Calculated properties

When a neutral C atom on P's site in pristine mixed-dimer-terminated InP(001)-2×4 (cell cross-section 2.77 nm² parallel to the surface) is calculated with r2SCAN+rVV10 (remark: this method missed its lab check; a carrier lies partly on the slab's underside; includes a rearrangement of the surface), the segregation energy from the seventh atomic layer to the top atomic layer (negative if favourable) is 0.39 eV.